Simulation summary

Compound  Symmetry  System  Method  Remark  Result
Sc3Ir2Ga3  P31m, #157  hafnium replacing scandium, sublattice concentration 1/9  DFT-r2SCAN  -  density of states within about 0.4 eV of the Fermi level 0.538 states/eV per atom
Ca4Ag3Bi8  P-4m2, #115  neutral bismuth vacancy (site 2 of 4), 30-atom supercell  DFT-PBEsol  -  density of states within about 0.4 eV of the Fermi level 0.471 states/eV per atom
Ti3Ni2Au3  P-62m, #189  hafnium replacing titanium, sublattice concentration 1/9  DFT-PBEsol  doubtful: the average over energy may be far from the value at the Fermi level itself, and can even change the other way  density of states within about 0.4 eV of the Fermi level 0.845 states/eV per atom
Mg2Rh5GaB2  P4/mbm, #127  cadmium replacing gallium, sublattice concentration 1/4  DFT-r2SCAN  -  density of states within about 0.4 eV of the Fermi level 0.286 states/eV per atom
LaCu4Al8  C2/m  -  mBEEF  -  density of states within about 0.4 eV of the Fermi level 0.280 states/eV per atom
RuNiAl12  Amm2, #38  -  DFT-PBEsol  -  density of states within about 0.4 eV of the Fermi level 0.400 states/eV per atom
Nb2W2S5Te3  Pm  V substituting for Nb (4-fold site), 1 in 4  HSE06+D3(BJ)  -  density of states within about 0.4 eV of the Fermi level 0.148 states/eV per atom; spin polarisation near the Fermi level -10.57 %; net spin moment of the cell 2.171 μB; largest spin moment on one atom 1.772 μB
Hf3Ta2Ga3  P63/mcm, #193  germanium replacing gallium, sublattice concentration 1/12  MS0  -  density of states within about 0.4 eV of the Fermi level 0.509 states/eV per atom
Ag9In2Bi  P4/mmm, #123  neutral silver vacancy (site 2 of 4), 24-atom supercell  DFT-PBEsol  -  density of states within about 0.4 eV of the Fermi level 0.304 states/eV per atom
CsCl-type CoFe  -  silicon replacing cobalt, sublattice concentration 1/16  BEEF-vdW  -  density of states within about 0.4 eV of the Fermi level 0.897 states/eV per atom; spin polarisation near the Fermi level -64.74 %; net spin moment of the cell 69.16 μB; largest spin moment on one atom 2.760 μB
YAu2Al3  P6/mmm, #191  germanium replacing aluminum, sublattice concentration 1/18  DFT-r2SCAN  -  density of states within about 0.4 eV of the Fermi level 0.283 states/eV per atom
Ta3Pd2  I4/mmm  Au substituting for Pd, 5.56% Au  DFT-PBEsol  -  density of states within about 0.4 eV of the Fermi level 0.717 states/eV per atom
VPd2Au2  I4/mmm  neutral Pd vacancy, 25-atom cell  DFT-r2SCAN  -  density of states within about 0.4 eV of the Fermi level 0.731 states/eV per atom
Zr5AlSb3  P63/mcm  Sn substituting for Al, 1 in 4  vdW-DF2  -  density of states within about 0.4 eV of the Fermi level 0.493 states/eV per atom
LiNb2O4  Pnnm  neutral Li vacancy, 28-atom cell  DFT-r2SCAN  -  density of states within about 0.4 eV of the Fermi level 0.522 states/eV per atom
Ti10PtSb5  I422  neutral Ti-on-Sb antisite (next to 2 Pt and 8 Ti), 32-atom cell  DFT-PBEsol  -  density of states within about 0.4 eV of the Fermi level 0.998 states/eV per atom
In3AlN2As2  Pm, #6  neutral arsenic-on-aluminum antisite (4-fold site), 32-atom supercell  DFT-HSE06  -  density of states within about 0.4 eV of the Fermi level 0.046 states/eV per atom
SrMn2Si2  Fmmm, #69  -  optB86b-vdW  -  density of states within about 0.4 eV of the Fermi level 0.908 states/eV per atom; spin polarisation near the Fermi level -16.41 %
Ga6NAs4Sb  Cm, #8  -  r2SCAN+SOC  -  density of states within about 0.4 eV of the Fermi level 0.086 states/eV per atom
Mg3PdCu  Cmcm  neutral Mg vacancy (site 3 of 3), 30-atom cell  DFT-r2SCAN  -  density of states within about 0.4 eV of the Fermi level 0.336 states/eV per atom
La2Co2O5  C2/c, #15  -  N12  -  density of states within about 0.4 eV of the Fermi level 0.649 states/eV per atom; spin polarisation near the Fermi level -71.52 %; largest spin moment on one atom 1.952 μB
Ta5W2VC8  Cm, #8  neutral tungsten vacancy (site 1 of 2), 48-atom supercell  r2SCAN+D3(BJ)-ATM  doubtful: the average over energy may be far from the value at the Fermi level itself, and can even change the other way  density of states within about 0.4 eV of the Fermi level 0.324 states/eV per atom
CuF3  Im-3, #204  neutral interstitial copper, 32-atom supercell  HSEsol  -  density of states within about 0.4 eV of the Fermi level 0.318 states/eV per atom
NaAlSi  P4/nmm, #129  gallium replacing silicon, sublattice concentration 1/8  LAK  -  density of states within about 0.4 eV of the Fermi level 0.124 states/eV per atom
RhPt8  I4/mmm, #139  silver replacing platinum (next to 11 Pt and 1 Rh), sublattice concentration 1/24  rev-vdW-DF2  doubtful: the average over energy may be far from the value at the Fermi level itself, and can even change the other way  density of states within about 0.4 eV of the Fermi level 1.553 states/eV per atom
ScPd14Zn  P4/mmm, #123  neutral palladium vacancy (site 5 of 5), 32-atom supercell  DFT-HSE06  -  density of states within about 0.4 eV of the Fermi level 0.673 states/eV per atom
Lu4B3C4  P2/m, #10  nitrogen replacing carbon (site 2 of 2), sublattice concentration 1/16  DFT-PBEsol  -  density of states within about 0.4 eV of the Fermi level 0.215 states/eV per atom
DyNi2Ge2  I4/mmm, #139  -  TM  -  density of states within about 0.4 eV of the Fermi level 1.049 states/eV per atom; spin polarisation near the Fermi level -38.50 %; largest spin moment on one atom 4.593 μB
Mg2Y2Cu  C2/c, #15  neutral copper-on-yttrium antisite, 30-atom supercell  DFT-HSE06  -  density of states within about 0.4 eV of the Fermi level 0.628 states/eV per atom
HfPd3Te7Se  P3m1, #156  -  HSEsol  -  density of states within about 0.4 eV of the Fermi level 0.347 states/eV per atom
ZnIn2  Fm-3m, #225  tin replacing indium, sublattice concentration 1/16  HISS  doubtful  density of states within about 0.4 eV of the Fermi level 0.263 states/eV per atom
Mo4Cr  I4/m, #87  -  DFT (LDA)  -  density of states within about 0.4 eV of the Fermi level 0.735 states/eV per atom